Computed values

| Crystal | Space group | Theory | Net magnetic moment [μB per atom] |
|---|---|---|---|
| BaWO4 | I41/amd | DFT-HSE06 | 0.00 |
| Cr3B2O8 | R-3m | DFT-PBE | 0.00 |
| NaSbF6 | R-3 | DFT-r2SCAN | 0.00 |
| β-PtO2 | Pnnm | DFT-PBE | 0.00 |
| NbOsIr2 | P4/mmm | DFT-r2SCAN | 0.00 |
| CrMn3B4 | Pm | DFT-PBE | 0.74 |
| LaAuO3 | Ama2 | DFT-r2SCAN | 0.00 |
| Sr2Os3Si3 | P4/nmm | DFT-r2SCAN | 0.00 |